Simulation summary

formula & symmetry & case & theory & remark & result \\
\hline
an adlayer of atomic Cl on Si-terminated MnP-type RhSi(011) (axes b < a < c) & - & 1.58 nm² cell & optB88-vdW//rev-vdW-DF2 & not checked against measurements & ΔE$_{f}$ per adsorbate at 8.8 nm^-2 vs. Cl$_{2}$(g), mean -1.87 eV; ΔE$_{f}$ per adsorbate at 10.1 nm^-2 vs. Cl$_{2}$(g), mean -1.81 eV \\
rutile-type TiO$_{2}$ with 2 substitutional Sc on the Ti sublattice and 1 vacancy on the O sublattice per 16-formula-unit cell & - & lowest-energy configuration found, relaxed to zero stress, space group P1, parent rutile axes with a ≤ b & PBEsol on r²SCAN+rVV10 geometries & this method missed its lab check; the rutile cell can't hold a distortion that may lower it & optical dielectric constant along the a axis 6.45; electronic dielectric constant ε$_{∞}$ along b 6.44; cc component of the high-frequency dielectric tensor ε$_{∞}$ 7.53 \\
elementary step CH$_{3}$Br* → CH$_{3}$* + Br* on Si-terminated MoSi$_{2}$(10$\bar{1}$1) (hexagonal phase) & - & - & harmonic transition-state theory on rev-vdW-DF2 & this method missed its lab check on barriers & log10(k$_{f}$/s⁻¹) at 200 °C 3.9; log10(k$_{f}$/s⁻¹) at 300 °C 5.3; log10(k$_{f}$/s⁻¹) at 400 °C 6.2; log10 γ at 300 °C, γ = reaction probability per gas-surface collision -6.0 \\
gas-phase dissociative ionization e⁻ + SiCpH → SiCp + H⁺ + 2 e⁻ & - & - & PBE0-D3(BJ)//ωB97X-D3(BJ) & not checked against measurements & minimum energy thermochemically required for the reaction at 0 K 16.59 eV \\
free-standing ZrO$_{2}$ slab (parent phase: monoclinic P21/c, orientation: (011), cation layers: 4) & - & clean surface & r²SCAN+rVV10 & not checked against measurements & mean cation–anion bond length in cation layer 1 (numbered from the surface, average of the two faces) 2.077 Å; mean cation–anion bond length in cation layer 2 (numbered from the surface, average of the two faces) 2.134 Å \\
RuSi & Pm-3m & Pt on Ru's site & RPBE & not checked against measurements & ΔE$_{f}$ relative to the most stable Pt site (Ru-rich limit set by E$_{f}$ = 0 for a native defect) 0.00 eV; ΔE$_{f}$ relative to the most stable Pt site (Si-rich limit set by E$_{f}$ = 0 for a native defect) 0.00 eV; formation energy above that of the most favorable Pt site, for chemical potentials at the middle of their allowed range 0.00 eV \\
Nb & Im$\bar{3}$m & free-standing [100] nanowire (d = 1.06 nm), 16 atoms per period & RPBE on rescaled r²SCAN geometries & run without spin, though it may be magnetic & g(E$_{F}$), electronic density of states per atom at the Fermi level 1.36 states/(eV atom) \\
initially bare Ir(111), after adsorbing 15.7 Br per nm² & - & removal of one surface atom as IrBr2(g), 0.76 nm² cell & RPBE//r²SCAN+rVV10 & not checked against measurements; a rebuilt layer, which a real surface needn't reach; an upper bound & removal energy of the most easily removed site found, with surface species providing any ligands 1.87 eV \\
HNMe2 adsorbed on amorphous SiO2 with 4.1 Si-CH3 per nm² & - & coverage 0.69 per nm², intact & ωB97M-V//r²SCAN+rVV10 & not checked against measurements; one small patch, and a learned potential made the glass & energy of adsorption, negative when adsorption is favorable -0.55 eV \\
transition state of the gas-phase silylation Ir(MeCp)(chd) + SiH4 → Ir(SiH3)(chd) + MeCpH & - & singlet path; MeCpH: 1-methylcyclopentadiene, chd: 1,3-cyclohexadiene & ωB97X-D3(BJ) & - & imaginary frequency ν‡ (absolute value) 739 1/cm; d(Ir–H) of the additional bond between the reactants 1.66 Å; Mayer bond order of the additional Ir–H bond between the two reactants 0.54; total Hirshfeld charge of the reactant 1 fragment 0.14 e \\
interstitial Ru in a-SiCN:H with 39 at.% H & - & in charge state +1, E$_{F}$ = (E$_{VBM}$ + E$_{CBM}$)/2, averaged over the most favourable site per cell & DD-PBE0 on r²SCAN geometries & not checked against measurements; the glass is a bond-switching model; the glass settled further in some cells & dissolution energy with respect to a free Ru atom -2.53 eV \\
formation of the Ir(CO)3⁺/I⁻ ion pair in electron collisions with free IrI(CO)3 molecules & - & - & ωB97M-V//ωB97X-D3(BJ) & not checked against measurements & minimum energy thermochemically required for the reaction at 0 K 7.58 eV \\